Computed values

tetragonal Ni5HfY4 [#123] by TASK → density of states within about 0.2 eV of the Fermi energy 0.675 states/eV per atom